Crystal & Space group & Case & Theory & Remark & Result \\
\hline
interstitial H in amorphous In-Ga-Zn oxide (In:Ga:Zn = 3:2:1) & - & mean over 7 sites with 2 In around the site & HSE06 & a learned potential made the glass; probably too shallow; leaves out levels buried in the valence band & filled Kohn-Sham level of H relative to the conduction band minimum (charge -1) -1.94 eV \\
reaction Sc(N(CH3)2)3* → Sc(CH3NCH2)(N(CH3)2)2* + H* on Al/Sc-terminated Al3Sc(111) & - & - & r²SCAN+rVV10//rev-vdW-DF2 & the same calculation in rev-vdW-DF2 missed its lab check & activation barrier from the adsorbed reactant 0.79 eV; energy of the transition state relative to the gas-phase reactant -2.15 eV \\
amorphous In-Zn oxide (In:Zn = 1:3) & - & O atom (bonded to 1 In and 3 Zn; to 4 Zn without the defect; 2.77 Å from the defect) at an O vacancy holding one H (charge +1; as H on metal; the missing O was bonded to 1 In and 3 Zn; nearest metals Zn at 1.7 Å, In at 2.1 Å, Zn at 2.2 Å, Zn at 2.5 Å and Zn at 3.1 Å) & r²SCAN & such values missed their lab check; a learned potential made the glass & quadrupole coupling C_Q of ¹⁷O 4.11 MHz; field-gradient asymmetry η 0.15 \\
Ti-doped m-Hf$_{0.5}$Zr$_{0.5}$O$_2$ (P21/c), 25 cat% Ti & - & zero stress, one Hf$_{12}$Zr$_{12}$Ti$_8$O$_{64}$ special quasirandom structure (SQS) & HSE06 & not checked against measurements & calculated band gap (counting any defect levels) 4.50 eV \\
single B_Si defect 6.1 Å beneath the Si-terminated CoSi$_2$(111) surface & - & - & rev-vdW-DF2 & a whole plane shifted sideways, so it may depend on the slab's size & height of B above the clean surface's top atoms -6.38 Å; displacement of B from the lattice site 0.42 Å; distance from B to the nearest Co 2.04 Å; distance from B to the nearest Si 2.34 Å; Bader charge of B -0.24 e; largest displacement of a host atom 0.67 Å \\
bare Pt(111) surface & - & reaction MoF6 → MoF5* + F*, lateral cell area 1.07 nm², under 10 Pa of gas & transition-state theory on r²SCAN+rVV10 & this method missed its lab check on sticking probabilities; a higher saddle may lie on the way; a structure isn't fully relaxed; its electronic state is in doubt; the product can fall back, so it assumes a further step that takes 1 s & log10 of the net rate per site in s⁻¹, ignoring competing reactions (150 °C) -12.7; log10 of the net rate per site in s⁻¹, ignoring competing reactions (250 °C) -12.4; log10 of the net rate per site in s⁻¹, ignoring competing reactions (350 °C) -12.1; log10 of the net rate per site in s⁻¹, ignoring competing reactions (450 °C) -11.9 \\
the reaction TaI5* + Al* → TaI4* + AlI* on Al-terminated Al3Ta(110) & - & - & rev-vdW-DF2 & this method puts whole depositions too far uphill; the surface itself rearranges & reaction energy (each species adsorbed separately) -1.04 eV \\
CH3CHO adsorbed on Al-terminated RuAl(100) & - & - & r²SCAN+rVV10//rev-vdW-DF2 & the same calculation in rev-vdW-DF2 missed its lab check on binding energies & harmonic free energy of adsorption at 10 Pa (200 °C) -0.27 eV; harmonic free energy of adsorption at 10 Pa (300 °C) 0.00 eV; harmonic free energy of adsorption at 10 Pa (400 °C) 0.26 eV \\
non-crystalline InGaZnO$_4$ & - & O atom (bonded to 2 In and 2 Ga; 2.41 Å from the defect) at interstitial H (charge -1; as a hydroxyl; nearest metals Zn at 2.3 Å, Ga at 2.3 Å, In at 2.6 Å, Ga at 2.7 Å and Ga at 3.2 Å) & r²SCAN & such values missed their lab check; a learned potential made the glass; it may ionize in a larger cell; metals trap two of the electrons, and in HSE06 such forms are almost never as stable as charge +1; includes a lasting rearrangement of the glass & quadrupole coupling C_Q of ¹⁷O -2.62 MHz; field-gradient asymmetry η 0.67 \\
single Sc adatom on substrate-free graphene with a Stone-Wales defect & - & - & r²SCAN+rVV10 & not checked against measurements & barrier to pass through the sheet from where it lands 4.50 eV \\
one Si atom on free-standing graphene with a divacancy & - & - & rev-vdW-DF2 on r²SCAN+rVV10 geometries & r2SCAN+rVV10 missed the one such barrier measured; a trap on the path costs more to leave; only between two bound sites, not for getting free; partly strain, at r2SCAN+rVV10's lattice constant & barrier to pass through the sheet from where it lands 0.43 eV \\
gas-phase dissociation Si(iPr)F3⁻ → Si(iPr)F2⁻ + F & - & - & ωB97M-V//ωB97X-D3(BJ) & not checked against measurements; the ion is at best metastable; a dipole-bound anion wouldn't show in this basis & dissociation energy at 0 K 4.36 eV \\
isolated slab with 6 metal-atom layers built from bulk antipolar Pbca HfO$_2$ in the (100) orientation & - & indices for (a, b, c) = (10.0, 5.2, 5.0) Å, 4 H$_2$O(ads) per 26 Å² on each side & r²SCAN+rVV10 & not checked against measurements; some molecules are loosely bound and turn easily; sensitive to the arrangement of H; the k-mesh can miss a band edge & electron affinity (from the bulk band edge, mean of both faces) 3.02 eV \\
atomic Cl adsorbed on Si-terminated C49-TiSi2(021) (axes a < c < b) & - & - & r²SCAN+rVV10//rev-vdW-DF2 & the same calculation in rev-vdW-DF2 missed its lab check on binding energies & harmonic free energy of adsorption at 10 Pa (200 °C) -2.85 eV; harmonic free energy of adsorption at 10 Pa (300 °C) -2.64 eV; harmonic free energy of adsorption at 10 Pa (400 °C) -2.43 eV \\
the first intermediate in the aqueous cleavage of the Ge-H bond of Ge(SiH3)F2-H (a cluster model of SiGe) by OH⁻ & - & 3 further explicit waters, etchant at 1 mol/L, associative path; at this point: adduct & B3LYP-D4/C-PCM & - & Ge-H distance (bond to the leaving group) 1.535 Å; Ge-O distance (new bond) 1.839 Å; angle between the new bond and the bond to the leaving group 114 degrees \\
gas-phase dissociation CHF2CHF → CHF=CHF + F & - & parent molecule: 1,2,2-trifluoroethyl radical & ωB97M-V//ωB97X-D3(BJ) & not checked against measurements & bond dissociation energy at 0 K 2.41 eV \\
Pb$_2$ZrTiO$_6$ (lead zirconate titanate 50/50) & R3m & N$_{O}$ defect, Wyckoff 9b, neighbors Zr ×1, Ti ×1, Pb ×1, avg. distance 2.19 Å, growth most favoring the defect, Δμ(N) = -1.03 eV and Δμ(O) = -2.49 eV vs. the elements & r²SCAN with HSE06 band edges & not checked against measurements & formation energy with Fermi level in mid gap 2.78 eV \\
amorphous phase of In-Ga-Zn-O with 5:1:3 cation stoichiometry & - & Zn atom (bonded to 4 O; 3.73 Å from the defect) at interstitial H (charge -1; as H on metal; nearest metals In at 1.8 Å, In at 2.3 Å, In at 2.4 Å, Zn at 2.7 Å and In at 3.4 Å) & LAK on r²SCAN geometries & such values missed their lab check; a learned potential made the glass; usually not the lowest form at this charge; includes a lasting rearrangement of the glass & quadrupole coupling C_Q of ⁶⁷Zn 18.6 MHz \\
isolated neutral Zn–Ge diatomic system & - & lowest-energy electronic solution found, vs. two non-interacting atoms & scalar-relativistic PBE0 & not checked against measurements & interaction energy (2 Å apart) 0.059 eV; interaction energy (2.2 Å apart) -0.653 eV \\
α-cristobalite SiO2(101) with 4.9 single silanols per nm² & - & C atom (in C2H7HfO3; bonded to 3 H and O; one of 2 alike) of the adsorbed product of the step O-Hf(OMe)3* + H2O → O-Hf(OH)(OMe)2* + MeOH (earlier: Hf(OMe)4 monomer binds at O-H and loses OMe as MeOH), coverage 0.61 per nm² & PBEsol ΔSCF on r²SCAN+rVV10 geometries & not checked against measurements; the product may have lower forms & core-level C 1s binding-energy shift (relative to C bonded to 3 H and O in gaseous Hf(OMe)4) -0.10 eV \\
two-layer H-MoTe$_2$ slab with parallel orientation and AbA-BcB stacking order & - & -4% in-plane biaxial strain, sites labeled bottom to top, uppercase for anions and lowercase for cations & LDA & not checked against measurements & valence band maximum relative to the vacuum above -4.684 eV; conduction band minimum relative to the vacuum above -4.148 eV \\
self-diffusion of Al along the fcc Al Σ9[1-10](221) STGB & - & - & PBEsol & the same calculation in r2SCAN missed its lab check & formation energy of the Al vacancy 0.48 eV; formation energy of the Al self-interstitial 0.68 eV \\
C impurity in a Σ7 [-111](321) symmetric tilt boundary of FCC Ir & - & GB solute coverage = 1.21 atoms nm⁻² & r²SCAN & this method missed its lab check & segregation energy from its most stable site in bulk Ir (negative if bound) (most stable site) -1.45 eV \\
β-Si3N4(0001) with 6.0 NH2 and 6.0 NH per nm² & - & reaction N-SiH2I* + H → N-SiH2* + HI (ligand's removal by a hydrogen atom; following N-H* + SiH2I2 → N-SiH2I* + HI; the grafted Si is bonded to one NH of the surface), 1.50 nm² cell & transition-state theory on rev-vdW-DF2//r²SCAN+rVV10 & not checked against measurements; the products lie above the transition state; the saddle may be that of another motion & log10 of the rate constant of crossing the barrier in s⁻¹ (from the adsorbed state, 100 °C) 12.0 \\
amorphous In-Ga-Zn oxide (In:Ga:Zn = 4:2:3) & - & In atom (bonded to 6 O; 3.57 Å from the defect) at interstitial H (charge -1; as H on metal; nearest metals In at 1.8 Å, Zn at 2.3 Å, In at 2.8 Å, Zn at 3.0 Å and Zn at 3.1 Å) & LAK on r²SCAN geometries & such values missed their lab check, which had only other elements; a learned potential made the glass; usually not the lowest form at this charge & quadrupole coupling C_Q of ¹¹⁵In -93 MHz \\
Si(111), with one H on each top Si atom & - & etch step (*Si)3SiF + HF(g) → (*Si)2SiF2 + *SiH (HF breaking the Si-Si back bond), 1.15 nm² cell & HSE06-D3(BJ)//r²SCAN+rVV10 & r2SCAN+rVV10 missed its lab check on barriers & activation barrier (from the adsorbed state) 1.99 eV; transition-state energy (relative to the separated reactants) 1.71 eV; reverse barrier 2.13 eV \\
Co (cobalt metal) & P6$_3$/mmc & carbon atoms inserted at random interstitial positions, c = 12.0/100 per lattice site, FM starting guess & PBEsol & - & root-mean-square displacement of the atoms from their lattice sites 0.09 Å; largest principal strain against the perfect crystal at equal volume (in any cell, uncertain by up to 2 points) 0.4 %; mean number of Co neighbors of an interstitial 6 \\
gas-phase ligand exchange Rh(acac)(cod) + AlH3 → RhH(cod) + AlH2(acac) & - & acac: acetylacetonate, cod: 1,5-cyclooctadiene & PBE0-D3(BJ)//ωB97X-D3(BJ) & not checked against measurements & reaction enthalpy at 298 K -81.3 kJ/mol \\
WO$_2$Cl$_2$ + SiH$_4$ → WO(SiH$_3$)(OH)Cl$_2$ (addition, gas phase) & - & - & PW6B95-D3(BJ)//ωB97X-D3(BJ) & not checked against measurements & reaction enthalpy at 298 K 39.6 kJ/mol \\
the reaction Mo(PhEt)2* → Mo(cyclo[C(CHCH3)CHCHCHCHCH])(PhEt)* + H* on Mo(110) precovered with 9.1 H per nm² & - & 1.75 nm² cell, PhEt: ethylbenzene & harmonic transition-state theory on optB88-vdW//rev-vdW-DF2 & the same calculation in rev-vdW-DF2 missed its lab check on clean surfaces' barriers; may be too fast, as any rise to the separated fragments isn't counted & log10 of the forward rate constant in s⁻¹ (200 °C) 10.6; log10 of the forward rate constant in s⁻¹ (300 °C) 11.1; log10 of the forward rate constant in s⁻¹ (400 °C) 11.4 \\
Ru (elemental ruthenium) & P6$_3$/mmc & free-standing (0001) slab, 1.49 nm thick,, [1-100] transport, 7 ML slab, 300 K & RPBE on rescaled r²SCAN geometries & not checked against measurements & ballistic conductance per width (Fermi level shifted by -0.2 eV) 28.5 G₀/nm; ballistic conductance per width (Fermi level shifted by -0.1 eV) 30.8 G₀/nm; ballistic conductance per width (Fermi level shifted by +0.1 eV) 28.7 G₀/nm; ballistic conductance per width (Fermi level shifted by +0.2 eV) 28.9 G₀/nm \\
H-transfer step from adsorbed CH$_2$NH$_2$ to the Rh(111) surface, CH$_2$NH$_2$* → CHNH$_2$* + H* & - & - & r²SCAN+rVV10//rev-vdW-DF2 & the same calculation in rev-vdW-DF2 missed its lab check; the slab's lower magnetic state isn't used & activation barrier from the adsorbed reactant 0.44 eV \\